{"formula": "single Sc atom on free-standing monolayer 1H-WSe2 with a V_WSe3 vacancy complex (one W and three neighbouring Se, cut from the upper face)", "case": "where it lands from below", "xc": "r2SCAN+rVV10", "remark": "this method missed its lab check", "height above the sheet's mid-plane [Å]": -1.19}
{"formula": "tetragonal ZrSiO4 (zirconium silicate)", "sg": "I4_1/amd", "case": "vacancy on the O sublattice adjacent to a substitutional N impurity at the O site (V_O–N_O), charge +2, spin 1/2, about Cs symmetry, nucleus: Zr with 6 O at 2.01 to 2.22 Å and 1 N at 2.28 Å, 2.28 Å from the atom with the most spin", "xc": "r2SCAN on HSE06 geometries", "quadrupole coupling eQVzz/h of ⁹¹Zr [MHz]": -59.0, "net spin on the atom (in its Voronoi cell) [electrons]": -0.016}
{"formula": "CH3CH2OH* → CH3CH2O* + H* on Cp-precovered Rh(111) (1.9 Cp/nm²)", "case": "1.57 nm² cell", "xc": "harmonic transition-state theory on optB88-vdW//rev-vdW-DF2", "remark": "the same calculation in rev-vdW-DF2 missed its lab check on clean surfaces' barriers", "log10 of the forward rate constant in s⁻¹ (200 °C)": 7.4, "log10 of the forward rate constant in s⁻¹ (300 °C)": 8.3, "log10 of the forward rate constant in s⁻¹ (400 °C)": 8.9, "log10 of the backward rate constant in s⁻¹ (300 °C, per site at unit coverages)": 6.5}
{"formula": "fluorinated monoclinic HfO2(001) surface with 7.6 bridging F atoms per nm²", "case": "surface Hf atom (bonded to 4 O and 2 F, and to As of the adsorbate; 1.0 Å below the adsorbate-free surface's top heavy atom) beside intact adsorbed AsH3, coverage 0.95 per nm²", "xc": "HSE06 ΔSCF on r2SCAN+rVV10 geometries", "remark": "its lab check passed, but had no case like this; one of several forms of this termination; the surface is metastable, as it has a lower form; less sure for a transition metal in a compound", "core-level Hf 4f7/2 binding-energy shift (relative to the substrate's own line) [eV]": 0.01}
{"formula": "amorphous In-Ga oxide (In:Ga = 1:1)", "case": "O atom (bonded to 3 In; 3.00 Å from the defect) at an O vacancy (charge +2; the missing O was bonded to 3 In and 1 Ga; nearest metals In at 2.4 Å, In at 2.4 Å, Ga at 2.5 Å, In at 2.6 Å and Ga at 3.1 Å)", "xc": "LAK on r2SCAN geometries", "remark": "such values missed their lab check; a learned potential made the glass; includes a lasting rearrangement of the glass", "quadrupole coupling C_Q of ¹⁷O [MHz]": 5.04}
{"formula": "gaseous BBr", "case": "name: boron monobromide", "xc": "binary-encounter-Bethe (BEB) theory on G0W0 levels//ωB97X-D3(BJ)", "remark": "not checked against measurements", "total electron-impact ionization cross section at 70 eV [Å²]": 6.09, "total electron-impact ionization cross section at 100 eV [Å²]": 5.68, "total electron-impact ionization cross section at 200 eV [Å²]": 4.24, "total electron-impact ionization cross section at 500 eV [Å²]": 2.37, "total electron-impact ionization cross section at 1000 eV [Å²]": 1.41}
{"formula": "Ge(111) terminated with one F per outermost Ge atom", "case": "etch step Cl2(g) → Cl (on a further Ge) + Cl (on a further Ge), with the surface's Ge-Ge and Ge-Ge parted, and Ge-F formed (the first reaction of Cl2 near the Ge-Ge back bond of (*Ge)GeF3; once the site has reacted with 2 F2), 1.25 nm² cell", "xc": "HSE06-D3(BJ)//r2SCAN+rVV10", "remark": "r2SCAN+rVV10 missed its lab check on barriers; an adsorbed atom starts beneath the surface; another bond may react more easily", "activation barrier (from the adsorbed state) [eV]": 1.26, "transition-state energy (relative to the separated reactants) [eV]": 1.10, "overall barrier (largest rise from any state to a later one) [eV]": 1.26}
{"formula": "the transition state of the gas-phase oxidative addition Rh(EtCp) + HI → RhH(EtCp)I", "case": "triplet path", "xc": "ωB97X-D3(BJ)", "magnitude of the imaginary frequency [cm-1]": 519, "total Hirshfeld charge on the first reactant's atoms [e]": -0.15, "net spin population on the first reactant's atoms": 1.89}
{"formula": "interstitial H near the interface of amorphous La2O3 on amorphous SiO2", "case": "2.4 Å into the amorphous SiO2 from interface 1, bonded to 1 O at charge +1, bonded to 1 Si at charge -1", "xc": "HSE", "remark": "one site in one model; a metastable level; this method missed its lab check", "transition level above valence band of amorphous La2O3 (+1/0) [eV]": 3.74, "transition level below conduction band of amorphous La2O3 (+1/0) [eV]": 0.99, "transition level above valence band of amorphous SiO2 (+1/0) [eV]": 5.77, "transition level below conduction band of amorphous SiO2 (+1/0) [eV]": 1.71}
{"formula": "cubic GaAs (gallium arsenide)", "sg": "F-43m", "case": "F_i at the 90° Ga-core Shockley partial, Burgers vector 1/6⟨112⟩, line along ⟨110⟩, glide plane (111), core structure: glide set, with the double-period reconstruction, one defect per 16.0 Å of line", "xc": "r²SCAN", "remark": "this method missed its lab check in Si; includes the potential of a charged line, which depends on the cell", "binding energy to the dislocation (positive if they attract, Fermi level at mid-gap, charge +1 at the core and -1 in the bulk) [eV]": 1.60}
{"formula": "bixbyite yttrium oxide", "case": "substitutional Si impurity at the Y site adjacent to a substitutional Hf impurity at the Y site (Si_Y–Hf_Y), charge -2, C1 symmetry, local vibrational mode: the only one found about its light atoms, mainly a stretch of O-Si", "xc": "PBEsol at r2SCAN's lattice", "remark": "its lab check passed, but had no case like this", "harmonic wavenumber [cm-1]": 637}
{"formula": "uncovered amorphous InGaZnO4", "case": "band of the Ga-O stretch of O bonded to Al and Ga (mixed with the Al-O stretch of O bonded to Al and Ga; one mode per cell) at the reacting site after the step AlMe2* → AlMe* + Me* (earlier: AlMe3 monomer dissociates at its bond to Me), 1.2 nm² cell", "xc": "GGA-PBEsol", "remark": "one small patch, and a learned potential made the glass; the product may have lower forms", "mean length of the stretching bonds [Å]": 1.789}
{"formula": "indium zinc oxide (amorphous, 5 In per 1 Zn)", "case": "O atom (bonded to 3 In and 1 Zn; 3.22 Å from the defect) at an O vacancy (charge +2; the missing O was bonded to 3 In; nearest metals In at 2.1 Å, In at 2.1 Å, In at 2.7 Å, Zn at 3.0 Å and In at 3.8 Å)", "xc": "HSE06 on r2SCAN geometries", "remark": "such values missed their lab check; a learned potential made the glass", "quadrupole coupling C_Q of ¹⁷O [MHz]": 1.64}
{"formula": "reaction TiF4* + Si* → TiF3* + SiF* on Si/Ti-terminated C54-TiSi2(131) (axes a < b < c)", "xc": "harmonic transition-state theory on r2SCAN+rVV10//rev-vdW-DF2", "remark": "the same calculation in rev-vdW-DF2 missed its lab check on barriers", "log10 of the forward rate constant in s⁻¹ (200 °C, per site at unit coverages)": 1.3, "log10 of the forward rate constant in s⁻¹ (300 °C, per site at unit coverages)": 3.4, "log10 of the forward rate constant in s⁻¹ (400 °C, per site at unit coverages)": 4.8, "log10 of the backward rate constant in s⁻¹ (300 °C, per site at unit coverages)": 2.9}
{"formula": "wurtzite GaN", "sg": "P63mc", "case": "P on N's site next to a vacancy of N, charge 0, Cs symmetry, local vibrational mode: the 2nd highest of 3, mainly a stretch of Ga-P, in a phonon gap", "xc": "r²SCAN", "share of the mode's kinetic energy (on the defect's P)": 0.74, "share of the mode's kinetic energy (on a Ga 2.23 Å from the defect's P)": 0.17, "share of the mode's kinetic energy (on a Ga 2.26 Å from the defect's P)": 0.03, "angle of the motion from the c axis (for the defect's P) [degrees]": 63}
{"formula": "hydroxylated β-Ga2O3(010), with 5.8 terminal OH and 5.8 bridging OH per nm²", "case": "surface O atom (bonded to H and Ga, and to Ga of the adsorbate; 0.3 Å below the adsorbate-free surface's top heavy atom) beside the adsorbed product of the step O-GaEt2* + H2O → O-GaEt(OH)* + C2H6 (earlier: GaEt3 binds at O-H and loses Et as C2H6), coverage 0.73 per nm²", "xc": "r2SCAN ΔSCF on r2SCAN+rVV10 geometries", "remark": "its lab check passed, but had no case like this; the product may have lower forms", "core-level O 1s binding energy (from the vacuum level of the adsorbate-free surface, calibrated to one measured line) [eV]": 537.88, "core-level O 1s binding-energy shift (relative to the substrate's own line) [eV]": 2.14, "initial-state part of the O 1s shift (relative to the substrate's own line) [eV]": 1.19, "final-state (screening) part of the O 1s shift (relative to the substrate's own line) [eV]": 0.95}